Relaxed structures from a DFT study of interstitial Ru in Ga7AlAs8 (F-43m)

They can include metastable forms and reference structures, such as a clean host or a free molecule. Learned potentials proposed many of the starting structures, and made any amorphous part.

A periodic cell (Al4As32Ga28Ru, charge -1, atomic moments summing to 0.9 μB), relaxed in r2SCAN with forces of up to 0.12 eV/Å left:
65
Lattice="0 11.3396 0 -11.3396 0 0 0 0 11.3396" pbc="T T T"
Ga -5.68 5.682 0.012
Ga -8.479 8.506 0.01
Ga -8.591 2.962 0.081
As -1.337 7.041 1.341
As -1.378 1.446 1.431
As -7.107 1.452 1.363
As -4.224 4.263 1.387
As -9.902 9.943 1.394
As -4.226 9.929 1.41
As -7.076 7.096 1.455
As -9.875 4.304 1.661
Ga -8.486 0.017 2.806
Ga -2.807 0.01 2.823
Ga -5.66 2.846 2.776
Ga -2.794 5.689 2.784
Ga -11.318 8.498 2.774
Ga -5.638 8.517 2.84
Ga -11.336 2.831 2.921
Ga -8.446 5.726 2.983
As -4.261 1.423 4.213
As -4.212 7.085 4.236
As -7.068 9.948 4.238
As -1.395 9.902 4.213
As -9.901 1.384 4.272
As -7.003 4.245 4.273
As -1.443 4.268 4.267
As -9.92 7.161 4.28
Ga -8.47 2.833 5.641
Ga -2.887 2.86 5.642
Ga 0.001 5.695 5.647
Al -11.314 11.288 5.644
Ga -5.656 0.015 5.663
Al -5.603 5.664 5.671
Ga -2.809 8.507 5.657
Ga -8.502 8.569 5.673
As -1.485 1.348 6.978
As -9.874 4.294 6.957
As -7.017 7.146 7.025
As -7.064 1.427 7.087
As -4.229 4.266 7.123
As -1.399 7.103 7.092
As -9.902 9.945 7.12
As -4.229 9.932 7.069
Ga -0.069 2.741 8.282
Ga -8.417 5.769 8.406
Ga -8.484 0.037 8.525
Ga -5.663 2.842 8.522
Ga -2.783 5.676 8.53
Ga -11.315 8.502 8.52
Ga -5.628 8.522 8.505
Ga -2.832 11.332 8.517
Ru -9.892 4.142 9.57
As -4.231 1.421 9.93
As -9.921 1.467 9.872
As -1.34 4.23 9.877
As -7.081 4.285 9.902
As -9.881 7.086 9.921
As -4.234 7.093 9.932
As -7.059 9.927 9.918
As -1.39 9.941 9.927
Al -5.658 0.008 11.335
Ga -11.299 0.056 11.322
Ga -2.778 2.854 11.319
Al -11.18 5.53 11.338
Ga -2.792 8.499 11.338

A periodic cell (Al4As32Ga28Ru, charge -1, atomic moments summing to 0.8 μB), relaxed in r2SCAN with forces of up to 0.20 eV/Å left:
65
Lattice="0 11.3396 0 -11.3396 0 0 0 0 11.3396" pbc="T T T"
Ga -2.904 2.783 0.044
Ga -5.689 5.632 0.014
Al -0.087 5.686 0.038
Ga -8.524 8.505 0.027
Ga -2.872 8.535 0.021
Ga -0.003 11.327 0.012
Al -5.74 11.334 0.225
As -7.368 1.492 1.136
As -1.425 1.384 1.431
As -7.111 7.042 1.421
As -1.491 7.089 1.446
As -4.333 4.19 1.467
As -10.028 4.315 1.492
As -9.941 9.92 1.458
As -4.246 9.878 1.547
Ga -8.546 0.112 2.816
Ga -5.857 2.775 2.828
Ga -2.88 5.62 2.849
Ga -0.007 8.462 2.843
Ru -5.997 0.34 2.873
Ga -0.044 2.796 2.874
Ga -8.522 5.672 2.881
Ga -5.657 8.364 2.887
Ga -2.733 11.268 2.912
As -7.076 9.834 4.204
As -9.978 1.408 4.307
As -4.13 1.358 4.281
As -7.128 4.248 4.297
As -1.434 4.248 4.272
As -4.245 6.999 4.336
As -9.934 7.083 4.286
As -1.363 9.843 4.329
Ga -5.689 0.011 5.619
Ga -8.55 2.834 5.703
Ga -2.874 2.893 5.704
Al -5.716 5.639 5.734
Ga -0.021 5.67 5.684
Ga -8.539 8.539 5.694
Ga -2.853 8.477 5.719
Al -0.025 11.326 5.738
As -7.107 1.394 7.084
As -1.49 1.411 7.1
As -9.971 4.254 7.121
As -7.124 7.106 7.099
As -1.432 7.064 7.136
As -4.298 9.903 7.096
As -4.308 4.233 7.165
As -9.922 9.943 7.155
Ga -0.077 2.827 8.509
Ga -8.544 5.701 8.504
Ga -5.701 8.496 8.541
Ga -0.009 8.497 8.537
Ga -2.897 11.332 8.528
Ga -8.472 -0.001 8.577
Ga -5.704 2.76 8.563
Ga -2.858 5.657 8.559
As -9.978 1.431 9.909
As -7.121 4.278 9.89
As -1.441 9.924 9.93
As -4.325 1.333 10.01
As -1.472 4.219 9.979
As -9.962 7.072 9.973
As -4.279 7.083 9.958
As -7.061 9.916 10.007
Ga -8.706 3.04 11.256

A periodic cell (Al4As32Ga28Ru, charge -2), relaxed in r2SCAN with forces of up to 0.12 eV/Å left:
65
Lattice="0 11.3396 0 -11.3396 0 0 0 0 11.3396" pbc="T T T"
Ga -5.648 5.712 -0.001
Ga -10.555 0.744 0.799
As -6.949 1.514 1.223
As -9.913 4.416 1.322
As -1.479 1.52 1.435
As -4.232 4.293 1.401
As -7.076 7.127 1.394
As -1.462 7.116 1.369
As -4.253 9.924 1.378
As -9.84 9.835 1.472
Ru -9.113 2.103 2.251
Ga -2.848 0.023 2.783
Ga -5.659 2.844 2.766
Ga -8.519 5.732 2.797
Ga -2.839 5.724 2.819
Ga -5.66 8.537 2.813
Ga -0.028 8.497 2.79
Ga -0.087 2.95 2.853
Ga -8.418 11.243 2.905
As -4.26 1.437 4.219
As -7.154 4.216 4.195
As -9.94 7.116 4.244
As -4.306 7.078 4.239
As -1.463 9.908 4.207
As -1.433 4.358 4.284
As -7.006 9.924 4.319
As -10.085 1.442 4.408
Ga -2.838 2.848 5.631
Al -5.731 5.634 5.625
Ga -2.88 8.504 5.641
Ga -5.626 0.047 5.708
Ga -8.578 2.829 5.684
Ga -11.336 5.731 5.707
Ga -8.52 8.525 5.656
Al -0.077 11.285 5.673
As -4.292 4.245 7.043
As -7.116 7.077 7.047
As -7.107 1.434 7.083
As -1.48 1.401 7.06
As -9.947 4.283 7.109
As -1.452 7.132 7.088
As -9.96 9.905 7.067
As -4.24 9.931 7.097
Ga -5.688 2.84 8.504
Ga -0.064 2.826 8.451
Ga -8.533 5.708 8.502
Ga -2.883 5.679 8.454
Ga -5.696 8.499 8.456
Ga -0.091 8.584 8.548
Ga -8.549 11.338 8.461
Ga -2.791 11.296 8.559
As -9.951 1.444 9.837
As -4.3 1.374 9.891
As -1.484 4.241 9.877
As -7.062 4.333 9.895
As -10.005 7.081 9.887
As -4.259 7.118 9.889
As -7.145 9.889 9.876
As -1.285 10.085 10.026
Ga -8.536 2.911 11.203
Ga -2.788 8.593 11.233
Ga -2.904 2.817 11.29
Al -0.09 5.67 11.3
Ga -8.557 8.454 11.291
Al -5.708 11.271 11.296

A periodic cell (Al4As32Ga28Ru, charge -2), relaxed in r2SCAN with forces of up to 0.10 eV/Å left:
65
Lattice="0 11.3396 0 -11.3396 0 0 0 0 11.3396" pbc="T T T"
Ga -8.559 2.793 0.005
Ga -2.901 2.764 0.028
Al -0.045 5.628 0.009
Ga -0.083 11.296 0.036
Ga -2.868 8.488 0.069
Al -5.695 11.226 0.073
Ru -5.283 8.815 0.334
As -3.723 10.491 1.227
As -7.061 7.139 1.345
As -7.102 1.4 1.404
As -4.288 4.249 1.417
As -9.912 4.272 1.412
As -1.42 7.074 1.427
As -9.941 9.913 1.427
As -1.424 1.427 1.491
Ga -5.464 8.749 2.706
Ga -8.506 0.003 2.841
Ga -5.685 2.816 2.829
Ga -11.329 2.873 2.818
Ga -8.461 5.717 2.787
Ga -2.872 5.692 2.839
Ga -0.014 8.498 2.838
Ga -2.756 0.074 3.137
As -7.093 4.253 4.232
As -9.929 7.083 4.231
As -4.272 7.154 4.23
As -7.048 9.935 4.228
As -9.952 1.415 4.255
As -1.439 4.262 4.25
As -4.292 1.485 4.371
As -1.355 9.879 4.377
Ga -8.518 2.832 5.646
Al -5.678 5.691 5.626
Ga -8.503 8.513 5.62
Al -11.321 0.01 5.737
Ga -5.718 0.001 5.713
Ga -2.847 2.893 5.738
Ga -0.015 5.673 5.654
Ga -2.859 8.475 5.718
As -7.156 7.04 7.024
As -7.128 1.423 7.103
As -1.466 1.396 7.124
As -9.97 4.219 7.068
As -4.275 4.322 7.109
As -1.425 7.07 7.104
As -9.882 9.923 7.091
As -4.291 9.908 7.11
Ga -5.748 8.444 8.445
Ga -5.675 2.84 8.475
Ga -0.043 2.82 8.52
Ga -8.564 5.643 8.482
Ga 0 8.518 8.47
Ga -2.85 5.708 8.565
Ga -8.504 11.335 8.555
Ga -2.895 11.319 8.571
As -4.362 1.397 9.938
As -7.174 4.181 9.875
As -10.012 7.03 9.888
As -4.397 7.037 9.908
As -7.137 9.827 9.912
As -1.438 9.859 9.917
As -9.99 1.379 9.951
As -1.475 4.213 9.959
Ga -5.787 5.588 11.317
Ga -8.595 8.434 11.315

A periodic cell (Al8As64Ga56Ru, charge +2), relaxed in r2SCAN:
129
Lattice="-11.3396 0 11.3396 0 11.3396 11.3396 -11.3396 11.3396 0" pbc="T T T"
Ga -0.007 0.007 0.004
Ga -2.839 2.84 0.003
Ga -5.664 5.664 0.004
Ga -8.498 8.498 0
As -1.421 1.421 1.418
As -4.252 4.253 1.421
As -7.084 7.083 1.415
As -9.921 9.923 1.407
Ga -2.839 0.006 2.837
Ga -0.005 2.84 2.836
Ga -8.496 5.663 2.835
Ga -5.662 8.495 2.833
Ga -11.321 8.527 2.85
Ga -8.526 11.322 2.851
As -4.252 1.425 4.249
As -1.423 4.253 4.249
As -9.921 7.082 4.247
As -12.762 9.924 4.25
As -7.08 9.921 4.246
As -9.922 12.765 4.25
As -7.081 4.255 4.25
As -4.253 7.082 4.251
Ga -5.664 0.007 5.662
Ga -8.494 2.838 5.66
Ga -2.835 2.836 5.669
Ga -11.342 5.696 5.693
Al -5.668 5.67 5.665
Ga -0.006 5.665 5.661
Ga -14.149 8.5 5.692
Ga -8.503 8.505 5.678
Ga -2.837 8.495 5.66
Al -11.34 11.343 5.674
Ga -5.695 11.342 5.692
Ga -8.497 14.15 5.691
As -7.084 1.418 7.082
As -9.92 4.249 7.079
As -4.254 4.255 7.077
As -12.737 7.107 7.101
As -7.083 7.086 7.079
As -1.418 7.084 7.081
As -15.596 9.921 7.08
As -9.923 9.925 7.082
As -4.249 9.921 7.077
As -7.105 12.738 7.102
As -12.755 12.759 7.081
As -9.92 15.596 7.078
Ga -8.499 0.002 8.496
Ga -5.662 2.838 8.491
Ga -11.322 2.853 8.523
Ga -14.148 5.696 8.495
Ga -8.502 5.684 8.499
Ga -2.838 5.663 8.493
Ga -17.003 8.52 8.518
Ga -11.321 8.523 8.517
Ga -5.682 8.504 8.5
Ga -0.003 8.498 8.496
Ga -14.165 11.344 8.498
Ga -8.521 11.322 8.518
Ga -2.854 11.322 8.523
Ga -11.341 14.167 8.499
Ga -5.694 14.15 8.494
Ga -8.52 17.002 8.517
As -9.924 1.41 9.919
As -7.082 4.249 9.917
As -12.762 4.254 9.921
As -15.595 7.082 9.918
As -9.923 7.088 9.92
As -4.25 7.082 9.918
As -18.434 9.924 9.921
As -12.758 9.924 9.918
As -7.085 9.925 9.92
As -1.411 9.924 9.918
As -15.596 12.761 9.92
As -9.922 12.759 9.919
As -4.253 12.765 9.92
As -12.76 15.597 9.919
As -7.081 15.596 9.917
As -9.923 18.433 9.921
Ga -8.527 2.853 11.318
Al -11.34 5.681 11.338
Ga -5.695 5.695 11.339
Ga -14.165 8.503 11.338
Ga -8.519 8.522 11.318
Ga -2.853 8.527 11.318
Al -16.994 11.32 11.317
Ga -11.322 11.324 11.32
Al -5.678 11.342 11.338
Ga -14.147 14.148 11.333
Ga -8.502 14.168 11.339
Al -11.32 16.995 11.317
As -7.103 7.106 12.734
As -18.481 12.703 12.699
As -12.738 12.74 12.735
As -12.704 18.481 12.7
As -9.923 4.254 12.759
As -12.757 7.086 12.754
As -15.595 9.922 12.758
As -9.92 9.924 12.755
As -4.252 9.924 12.759
As -7.085 12.759 12.752
As -15.592 15.591 12.781
As -9.923 15.597 12.758
Ga -8.498 5.696 14.145
Ga -5.694 8.5 14.147
Ga -14.146 11.337 14.143
Ga -17.098 14.082 14.08
Ga -11.337 14.148 14.144
Ga -14.082 17.096 14.08
Ga -14.174 5.673 14.172
Ga -11.341 8.503 14.162
Ga -8.501 11.344 14.162
Ga -5.672 14.176 14.172
As -9.921 7.083 15.592
As -12.761 9.922 15.592
As -7.083 9.921 15.594
As -15.592 12.784 15.586
As -9.923 12.761 15.593
As -18.386 15.6 15.593
Ru -15.595 15.599 15.594
As -12.784 15.592 15.589
As -15.597 18.388 15.595
Ga -8.522 8.521 17
Al -11.321 11.321 16.991
Ga -14.086 14.084 17.094
Al -17.082 17.084 17.079
As -9.926 9.925 18.431
As -15.598 15.602 18.384
As -12.705 12.704 18.476
As -18.47 18.47 18.465

A periodic cell (Al8As64Ga56Ru, atomic moments summing to 1.8 μB), relaxed in r2SCAN:
129
Lattice="-11.3396 0 11.3396 0 11.3396 11.3396 -11.3396 11.3396 0" pbc="T T T"
As -1.418 1.421 1.417
As -4.247 4.25 1.416
As -7.08 7.083 1.416
As -9.92 9.923 1.41
Ga -11.33 8.516 2.841
Ga -8.513 11.333 2.842
As -4.248 1.419 4.248
As -7.081 4.254 4.249
As -1.416 4.25 4.247
As -9.916 7.088 4.249
As -7.086 9.917 4.25
As -4.252 7.083 4.251
As -12.753 9.927 4.252
As -9.928 12.753 4.255
Ga -5.664 0.001 5.664
Ga -8.5 2.835 5.663
Ga -11.328 5.675 5.675
Al -5.667 5.668 5.667
Ga -14.166 8.506 5.671
Ga -8.503 8.504 5.669
Al -11.339 11.338 5.671
Ga -5.672 11.333 5.672
Ga -14.171 14.174 5.669
Ga -8.502 14.168 5.669
As -7.081 1.419 7.081
As -9.912 4.252 7.088
As -4.25 4.254 7.081
As -12.751 7.086 7.083
As -7.081 7.087 7.08
As -1.416 7.083 7.08
As -15.588 9.926 7.085
As -9.92 9.924 7.084
As -4.25 9.916 7.087
As -12.752 12.757 7.083
As -7.084 12.754 7.083
As -9.921 15.59 7.084
Ga -8.499 0.003 8.498
Ga -11.33 2.845 8.513
Ga -5.663 2.836 8.499
Ga -14.165 5.672 8.502
Ga -8.501 5.677 8.501
Ga -17.002 8.511 8.508
Ga -11.333 8.504 8.499
Ga -5.67 8.503 8.503
Ga -14.168 11.34 8.499
Ga -8.501 11.337 8.501
Ga -2.842 11.333 8.513
Ga -11.337 14.174 8.501
Ga -5.669 14.168 8.502
Ga -14.172 17.005 8.5
Ga -8.509 17.006 8.509
As -9.92 1.414 9.92
As -12.751 4.258 9.925
As -7.088 4.252 9.912
As -15.587 7.086 9.921
As -9.921 7.089 9.921
As -4.249 7.088 9.916
As -18.429 9.922 9.917
As -12.751 9.921 9.918
As -7.085 9.924 9.919
As -1.41 9.923 9.92
As -15.591 12.75 9.913
As -9.919 12.755 9.918
As -4.256 12.752 9.928
As -12.75 15.593 9.916
As -7.084 15.59 9.921
As -9.919 18.434 9.919
Ga -11.341 0.006 11.34
Ga -8.512 2.844 11.33
Ga -17.002 5.666 11.336
Al -11.337 5.674 11.338
Ga -5.675 5.675 11.327
Ga -19.837 8.502 11.339
Ga -14.17 8.503 11.335
Ga -8.499 8.504 11.334
Ga -2.841 8.516 11.33
Al -16.999 11.326 11.324
Ga -11.335 11.338 11.335
Al -5.672 11.338 11.34
Ga -14.163 14.164 11.323
Ga -8.501 14.174 11.336
Al -11.324 17.002 11.324
As -15.588 9.918 12.748
As -18.45 12.726 12.724
As -15.586 15.59 12.717
As -9.916 15.593 12.75
As -12.724 18.453 12.724
As -9.924 4.257 12.751
As -12.753 7.088 12.752
As -7.083 7.086 12.751
As -9.918 9.92 12.751
As -4.252 9.927 12.753
As -12.751 12.756 12.751
As -7.084 12.757 12.751
Ga -17.053 14.125 14.119
Ga -14.121 17.058 14.121
Ga -14.17 5.672 14.17
Ga -8.502 5.673 14.165
Ga -17.002 8.504 14.171
Ga -11.336 8.502 14.17
Ga -5.672 8.507 14.165
Ga -14.161 11.327 14.161
Ga -8.499 11.339 14.168
Ga -2.833 11.338 14.172
Ga -22.673 14.175 14.171
Ga -11.323 14.163 14.162
Ga -5.669 14.173 14.171
Ga -8.501 17.005 14.171
As -9.921 7.086 15.587
As -12.748 9.918 15.588
As -7.085 9.926 15.589
As -15.586 12.722 15.586
As -9.913 12.75 15.59
As -18.441 15.604 15.6
Ru -15.589 15.591 15.593
As -12.716 15.59 15.586
As -15.6 18.447 15.599
Ga -11.337 5.666 17.003
Ga -14.171 8.503 17.002
Ga -8.508 8.511 17.002
Al -11.324 11.326 16.999
Al -17.044 17.049 17.044
Ga -14.118 14.124 17.053
As -9.917 9.922 18.429
As -15.601 15.604 18.44
As -18.448 18.45 18.448
As -12.723 12.725 18.45
Ga -11.339 8.502 19.837
Ga -14.172 14.175 22.672

A periodic cell (Al8As64Ga56Ru, charge +1, atomic moments summing to 0.9 μB), relaxed in r2SCAN:
129
Lattice="-11.3396 0 11.3396 0 11.3396 11.3396 -11.3396 11.3396 0" pbc="T T T"
Ga -0.001 0.002 0.002
Ga -2.839 2.836 0.002
As -1.424 1.41 1.416
As -4.252 4.256 1.418
As -7.077 7.097 1.414
As -9.92 9.921 1.415
Ga -5.665 2.835 2.837
Ga -0.013 2.834 2.834
Ga -8.486 5.672 2.833
Ga -11.322 8.518 2.852
Ga -8.524 11.331 2.851
As -4.253 1.413 4.255
As -7.077 4.256 4.253
As -1.422 4.256 4.253
As -9.891 7.102 4.252
As -4.252 7.094 4.253
As -12.774 9.904 4.256
As -7.066 9.944 4.252
As -9.948 12.748 4.253
Ga -8.485 2.831 5.667
Ga -2.837 2.835 5.669
Ga -11.285 5.691 5.689
Al -5.662 5.672 5.666
Ga -0.01 5.674 5.67
Ga -8.482 8.523 5.676
Al -11.356 11.328 5.671
Ga -8.544 14.161 5.682
As -7.076 1.408 7.088
As -9.891 4.251 7.098
As -4.252 4.255 7.084
As -12.719 7.088 7.095
As -7.072 7.092 7.082
As -1.421 7.096 7.088
As -15.587 9.903 7.08
As -9.922 9.927 7.08
As -4.254 9.939 7.076
As -12.762 12.753 7.082
As -7.121 12.761 7.098
As -9.941 15.597 7.097
Ga -8.501 -0.001 8.502
Ga -11.321 2.855 8.52
Ga -14.158 5.687 8.486
Ga -8.483 5.682 8.51
Ga -2.837 5.669 8.5
Ga -17.008 8.511 8.514
Ga -11.319 8.517 8.516
Ga -5.672 8.514 8.501
Ga -14.173 11.336 8.499
Ga -8.519 11.33 8.517
Ga -2.846 11.333 8.52
Ga -16.999 14.173 8.5
Ga -11.357 14.171 8.507
Ga -5.68 14.162 8.485
Ga -8.519 17.004 8.517
As -9.922 1.415 9.921
As -12.77 4.255 9.916
As -7.072 4.252 9.927
As -15.587 7.087 9.918
As -9.922 7.079 9.925
As -4.255 7.086 9.921
As -18.425 9.929 9.926
As -12.756 9.924 9.921
As -7.084 9.927 9.924
As -1.413 9.922 9.922
As -15.587 12.759 9.925
As -9.921 12.77 9.921
As -4.257 12.763 9.921
As -12.767 15.596 9.929
As -7.074 15.596 9.912
As -9.927 18.426 9.928
Ga -8.525 2.854 11.325
Ga -17.003 5.672 11.339
Al -11.356 5.677 11.334
Ga -19.84 8.504 11.336
Ga -14.173 8.513 11.344
Ga -8.517 8.516 11.325
Ga -2.847 8.516 11.329
Al -16.997 11.336 11.33
Ga -11.319 11.33 11.326
Al -5.666 11.335 11.343
Ga -14.156 14.158 11.35
Ga -8.484 14.171 11.335
Al -11.325 16.994 11.33
Ga -5.684 5.689 11.351
As -9.947 4.253 12.747
As -7.119 7.086 12.747
As -18.475 12.723 12.717
As -12.717 12.76 12.743
As -9.896 15.598 12.746
As -12.714 18.464 12.721
As -12.762 7.092 12.756
As -15.585 9.945 12.766
As -9.919 9.922 12.764
As -4.258 9.907 12.768
As -7.073 12.754 12.756
As -15.594 15.591 12.774
Ga -17.129 14.143 14.116
Ga -14.054 17.036 14.12
Ga -14.176 5.676 14.176
Ga -8.546 5.686 14.159
Ga -16.998 8.514 14.173
Ga -11.359 8.519 14.172
Ga -8.48 11.328 14.17
Ga -14.155 11.383 14.156
Ga -11.283 14.155 14.154
Ga -17.022 19.802 14.159
Ga -14.181 22.671 14.178
As -9.944 7.102 15.593
As -12.772 9.948 15.591
As -7.07 9.899 15.592
As -9.894 12.743 15.594
As -15.594 12.815 15.592
As -18.488 15.604 15.6
Ru -15.594 15.595 15.596
As -12.666 15.593 15.591
As -15.596 18.363 15.598
Ga -14.176 8.513 17.004
Ga -8.519 8.514 17.005
Al -11.325 11.336 16.995
Ga -17.024 11.382 17.028
Al -17.101 17.039 17.05
Ga -14.159 19.803 17.025
Ga -17.001 22.668 17.007
Ga -14.05 14.146 17.061
As -9.927 9.93 18.426
As -15.597 15.603 18.392
As -12.713 12.725 18.468
As -18.462 18.454 18.456
Ga -22.675 19.844 19.842

A periodic cell (Al8As64Ga56Ru, charge -2), relaxed in r2SCAN:
129
Lattice="-11.3396 0 11.3396 0 11.3396 11.3396 -11.3396 11.3396 0" pbc="T T T"
As -1.421 1.417 1.409
As -4.256 4.248 1.402
As -7.086 7.086 1.404
As -9.926 9.923 1.401
Ga -8.521 11.335 2.819
As -4.257 1.413 4.242
As -7.088 4.249 4.245
As -1.42 4.254 4.241
As -9.921 7.089 4.239
As -4.255 7.084 4.246
As -12.752 9.919 4.243
As -7.09 9.922 4.241
As -9.93 12.744 4.248
Ga -8.505 8.504 5.649
Ga -2.835 2.83 5.66
Ga -11.302 5.645 5.668
Al -5.673 5.668 5.66
Ga -14.13 8.466 5.667
Al -11.342 11.332 5.655
Ga -5.646 11.3 5.675
Ga -8.473 14.129 5.668
As -7.081 1.411 7.082
As -9.929 4.222 7.098
As -4.254 4.251 7.078
As -12.73 7.054 7.094
As -7.093 7.086 7.071
As -1.412 7.082 7.078
As -15.578 9.899 7.06
As -9.923 9.917 7.078
As -4.23 9.916 7.103
As -12.752 12.747 7.071
As -7.062 12.727 7.095
As -9.902 15.575 7.061
Ga -8.519 5.655 8.48
Ga -11.329 8.491 8.503
Ga -5.661 8.501 8.487
Ga -14.184 11.32 8.469
Ga -8.495 11.321 8.503
Ga -17.004 14.166 8.503
Ga -11.32 14.175 8.466
Ga -5.65 14.165 8.512
Ga -14.167 17.003 8.498
As -9.959 1.427 9.888
As -12.745 4.231 9.898
As -7.107 4.252 9.892
As -15.601 7.095 9.902
As -9.915 7.073 9.925
As -4.256 7.087 9.902
As -18.423 9.945 9.925
As -12.758 9.917 9.906
As -7.08 9.903 9.924
As -1.433 9.954 9.886
As -15.57 12.733 9.893
As -9.919 12.75 9.906
As -4.238 12.732 9.906
As -12.722 15.581 9.886
As -7.096 15.593 9.902
As -9.935 18.429 9.925
Ga -8.555 2.85 11.296
Al -11.362 5.66 11.318
Ga -14.192 8.506 11.323
Ga -2.853 8.548 11.293
Ga -11.318 11.312 11.328
Al -5.666 11.344 11.324
Al -17.01 11.361 11.335
Ga -14.063 14.086 11.281
Ga -8.508 14.185 11.323
Ga -16.984 16.966 11.299
Al -11.347 17.013 11.329
Ga -8.469 8.461 11.353
As -15.552 15.459 12.527
As -9.947 4.265 12.742
As -12.764 7.094 12.738
As -15.594 9.93 12.744
As -9.904 9.898 12.747
As -4.268 9.93 12.747
As -18.507 12.746 12.695
As -7.098 12.756 12.739
As -9.926 15.591 12.741
As -12.742 18.501 12.683
As -7.049 7.038 12.78
As -12.713 12.713 12.775
Ga -14.06 17.034 14.048
Ga -17.058 14.068 14.085
Ga -11.338 2.831 14.165
Ga -14.179 5.673 14.157
Ga -8.548 5.673 14.196
Ga -17.007 8.508 14.162
Ga -11.363 8.522 14.174
Ga -5.683 8.534 14.2
Ga -14.17 11.313 14.19
Ga -2.835 11.331 14.162
Ga -8.528 11.357 14.174
Ga -11.305 14.161 14.189
Ga -5.678 14.17 14.159
Ga -8.507 17.006 14.161
Ga -11.336 19.853 14.156
Ru -16.264 16.301 14.702
As -15.655 12.676 15.536
As -12.665 15.65 15.525
As -9.955 7.119 15.584
As -12.74 9.934 15.612
As -7.125 9.951 15.583
As -9.934 12.734 15.615
As -18.54 15.682 15.685
As -15.701 18.538 15.706
Ga -14.911 14.924 16.226
Ga -14.172 8.508 17.001
Ga -8.551 8.546 17.013
Ga -8.51 14.168 17.004
Ga -22.67 17.005 17.002
Ga -17.011 22.666 17.003
Al -11.426 11.421 17.092
Al -17.086 17.067 17.087
As -12.935 12.929 18.243
As -9.962 9.958 18.423
As -15.655 15.645 18.47
As -18.499 18.49 18.45
Ga -14.09 11.423 19.747
Ga -11.43 14.083 19.748
Ga -11.344 8.517 19.844
Ga -8.52 11.342 19.843
Ga -19.866 17.025 19.834
Ga -14.177 16.989 19.847
Ga -17.031 19.863 19.83
Ga -11.345 11.339 22.658
Ga -14.177 14.171 22.652
Ga -17.013 17.009 22.658
Ga -19.842 19.85 22.663

A periodic cell (Al4As32Ga28Ru, charge +2), relaxed in r2SCAN:
65
Lattice="0 11.3396 0 -11.3396 0 0 0 0 11.3396" pbc="T T T"
Ga -8.498 2.831 0.012
Ga -5.704 5.645 0.018
Ga -8.498 8.511 -0.001
Ga -2.84 8.512 0.013
Al -5.686 11.322 0.006
Ga -0.024 11.301 0.02
As -7.09 1.409 1.411
As -1.428 1.423 1.413
As -9.94 4.249 1.409
As -4.245 4.24 1.413
As -7.094 7.088 1.415
As -1.421 7.07 1.409
As -9.92 9.915 1.418
As -4.261 9.92 1.413
Ga -11.314 2.808 2.836
Ga -5.689 2.832 2.816
Ga -8.493 5.655 2.809
Ga -2.86 5.696 2.836
Ga -5.673 8.507 2.821
Ga -0.016 8.516 2.81
Ga -8.5 11.335 2.822
Ga -2.838 11.322 2.817
As -4.325 1.346 4.211
As -9.918 1.393 4.238
As -9.884 7.125 4.201
As -4.273 7.091 4.239
As -7.099 9.908 4.237
As -1.451 4.219 4.275
As -7.089 4.252 4.254
As -1.419 9.921 4.254
Al -11.328 0.003 5.648
Ga -2.941 2.736 5.575
Ga -8.519 2.814 5.629
Ga -11.261 5.746 5.564
Al -5.667 5.683 5.647
Ga -2.854 8.49 5.632
Ga -8.494 8.516 5.677
Ga -5.708 11.302 5.678
Ru -1.378 4.289 7.043
As -7.098 1.424 7.087
As -1.421 1.447 7.071
As -9.959 4.227 7.102
As -4.224 4.254 7.074
As -1.439 7.049 7.101
As -7.089 7.074 7.081
As -9.935 9.922 7.082
As -4.247 9.911 7.085
Ga -2.854 0.009 8.515
Ga -5.659 2.816 8.516
Ga -8.52 5.698 8.516
Ga -11.31 8.489 8.516
Ga -5.687 8.512 8.499
Ga -8.496 11.323 8.5
Ga -11.253 2.735 8.585
Ga -2.931 5.759 8.585
As -4.275 1.394 9.932
As -7.102 4.241 9.906
As -1.411 4.259 9.874
As -9.914 7.095 9.937
As -7.09 9.918 9.919
As -1.428 9.906 9.906
As -9.895 1.349 9.982
As -4.32 7.116 9.981
Ga -2.851 2.818 11.307
Al -11.326 5.683 11.323

A periodic cell (Al4As32Ga28Ru, atomic moments summing to 1.8 μB), relaxed in r2SCAN:
65
Lattice="0 11.3396 0 -11.3396 0 0 0 0 11.3396" pbc="T T T"
Al -11.337 5.644 0.001
Ga -2.82 8.483 0.01
Ga -11.335 11.293 0.016
Al -5.652 11.299 0.001
As -7.063 1.36 1.415
As -1.406 1.377 1.425
As -9.941 4.228 1.416
Ru -7.059 4.223 1.438
As -4.201 4.222 1.423
As -7.073 7.089 1.42
As -1.404 7.063 1.42
As -9.91 9.89 1.428
As -4.237 9.893 1.425
Ga -11.327 2.796 2.842
Ga -2.819 5.658 2.849
Ga -11.336 8.482 2.836
Ga -5.647 8.477 2.849
Ga -8.499 11.319 2.844
Ga -2.813 11.295 2.837
Ga -5.592 2.755 2.895
Ga -8.542 5.698 2.888
As -9.92 1.381 4.267
As -4.215 1.351 4.292
As -7.066 4.23 4.288
As -1.407 4.22 4.254
As -9.943 7.077 4.291
As -4.242 7.058 4.269
As -7.08 9.891 4.255
As -1.402 9.891 4.264
Ga -8.499 2.8 5.673
Ga -2.815 2.814 5.682
Al -5.652 5.644 5.682
Ga 0 5.621 5.686
Ga -8.489 8.486 5.681
Ga -2.823 8.476 5.674
Al -11.33 11.306 5.681
Ga -5.669 11.29 5.684
As -7.078 1.379 7.09
As -1.405 1.387 7.091
As -9.911 4.22 7.096
As -4.238 4.221 7.092
As -7.075 7.063 7.088
As -1.408 7.055 7.093
As -9.915 9.891 7.093
As -4.237 9.89 7.097
Ga -11.336 2.811 8.504
Ga -5.647 2.789 8.502
Ga -2.816 5.628 8.505
Ga -8.503 5.657 8.505
Ga -11.33 8.474 8.508
Ga -5.665 8.482 8.504
Ga -8.489 11.3 8.503
Ga -2.822 11.314 8.509
As -9.939 1.358 9.909
As -4.243 1.375 9.929
As -7.072 4.224 9.89
As -1.405 4.218 9.928
As -9.923 7.057 9.928
As -4.223 7.074 9.908
As -7.077 9.893 9.925
As -1.408 9.892 9.926
Ga -8.534 2.763 11.288
Ga -2.819 2.787 11.335
Ga -5.615 5.675 11.306
Ga -8.505 8.477 11.333
